Simulation summary

Crystal  System  Functional  Remark  Result
bare (0001) surface of α-Al2O3  C atom (bonded to 3 H and N; one of 4 alike) of intact adsorbed W(NtBu)2(NMe2)2, at a coverage of 0.73/nm²  r²SCAN ΔSCF on r²SCAN+rVV10 geometries  its lab check passed, but had no case like this  C 1s core ionization energy (relative to the vacuum level of the surface with no adsorbate, calibrated using one experimental peak) 290.84 eV
clean Ru(0001)  C atom (in C3H9Si; bonded to 3 H and Si) of reacted SiHMe3 (split into C3H9Si (on Ru) and H (on Ru)), at a coverage of 0.99/nm²  RPBE ΔSCF on r²SCAN+rVV10 geometries  its lab check passed, but had no case like this; other products may be lower  C 1s binding energy (referenced to the Fermi level, calibrated to one measured line) 283.64 eV
pristine (-111) facet of m-HfO2  C atom (in C9H24HfN3; bonded to 3 H and N; C-N 1.48 Å; one of 2 alike) of the adsorbed product of the step Hf(NEtMe)4 → Hf(NEtMe)3* + NEtMe*, at a coverage of 0.76/nm²  PBEsol ΔSCF on r²SCAN+rVV10 geometries  its lab check passed, but had no case like this; the product may have lower forms  C 1s core ionization energy (relative to the vacuum level of the surface with no adsorbate, calibrated using one experimental peak) 290.69 eV
clean Mo(110)  C atom (in C4F4; bonded to 2 F and C, and to Mo of the surface) of reacted hexafluorobutadiene (split into C4F4 (on Mo) and 2 × F (on Mo)), at a coverage of 0.89/nm²  PBEsol ΔSCF on r²SCAN+rVV10 geometries  its lab check passed, but had no case like this; other products may be lower  C 1s binding energy (referenced to the Fermi level, calibrated to one measured line) 287.18 eV
monoclinic ZrO2(-111) hydroxylated to 4.5 bridged OH groups/nm²  C atom (in C12H33HfN4; bonded to 3 H and N; one of 4 alike) of reacted Hf(NEtMe)4 (turned into C12H33HfN4 (with H from the slab, on O and Zr)), at a coverage of 0.75/nm²  PBEsol ΔSCF on r²SCAN+rVV10 geometries  its lab check passed, but had no case like this; other products may be lower  C 1s core ionization energy (relative to the vacuum level of the surface with no adsorbate, calibrated using one experimental peak) 290.23 eV
Cl/Si(111) (1 ML, one Cl on each top Si)  C atom (in CH3; bonded to 3 H, and to Si of the surface) of reacted InMe3 (split into C2H6ClIn (with Cl from the slab, with no bond to the surface) and CH3 (on Si)), at a coverage of 0.87/nm²  HSE06 ΔSCF on r²SCAN+rVV10 geometries  its lab check passed, but had no case like this; other products may be lower  C 1s core ionization energy (relative to the vacuum level of the surface with no adsorbate, calibrated using one experimental peak) 288.87 eV
CH3-terminated amorphous SiO2 (4.1 Si-CH3 nm⁻²)  C atom (in a molecule with no bond to the surface; bonded to 3 H and N; one of 6 alike) of intact adsorbed HfCp(NMe2)3, at a coverage of 0.69/nm²  r²SCAN ΔSCF on r²SCAN+rVV10 geometries  its lab check passed, but had no case like this; one small patch, and a learned potential made the glass  C 1s core ionization energy (relative to the vacuum level of the surface with no adsorbate, calibrated using one experimental peak) 289.89 eV
(2×1)-reconstructed Si0.5Ge0.5(100) with each dimer atom capped by a single H  C atom (in C2H5O2; bonded to H, 2 O and C) of reacted acetic acid (turned into C2H5O2 (with H from the slab, on Si)), at a coverage of 0.82/nm²  PBEsol ΔSCF on r²SCAN+rVV10 geometries  one random arrangement of the alloy; other products may be lower  C 1s core ionization energy (relative to the vacuum level of the surface with no adsorbate, calibrated using one experimental peak) 292.49 eV
gaseous isopropylamine (iPrNH2)  C atom (bonded to 3 H and C; one of 2 alike), single molecule in vacuum  PBEsol ΔSCF on r²SCAN+rVV10 geometries  -  C 1s BE (vs. E_vac, one-point calibration to experiment) 290.48 eV; ΔE_B(C 1s) relative to C bound to 4 H in CH4(g) -0.36 eV
bare AlN(10-10)  C atom (bonded to O, and to Al of the surface) of intact adsorbed CO, coverage 1.08 per nm²  r²SCAN ΔSCF on r²SCAN+rVV10 geometries  its lab check passed, but had no case like this; less sure, as electrons probably drifted into a level that the hole pulls down  C 1s core ionization energy (relative to the vacuum level of the surface with no adsorbate, calibrated using one experimental peak) 292.88 eV
TiN(111)/o-Hf0.5Zr0.5O2/TiN(111) capacitor with 5.6 excess O atoms/nm²  added C atom (bonded to 3 Ti at 2.08 to 2.21 Å and 2 Hf at 2.12 to 2.24 Å; 1.4 Å outside the electrode's outer plane that the polarization points towards) at C on O's site (1.4 Å outside the electrode's outer plane that the polarization points towards) in a stack  PBEsol ΔSCF on r²SCAN geometries  atoms' shifts narrowly missed their lab check; one small model of the interface; the oxide has a head-to-head domain wall; the oxide's binding energies are probably too high  C 1s binding energy relative to the Fermi level, calibrated to one measured line 282.46 eV
clean W(110)  C atom (bonded to 3 H and C, and to W of the surface; one of 2 alike) of intact adsorbed acetylacetone (enol), at a coverage of 0.88/nm²  r²SCAN ΔSCF on r²SCAN+rVV10 geometries  its lab check passed, but had no case like this  C 1s binding energy (referenced to the Fermi level, calibrated to one measured line) 284.97 eV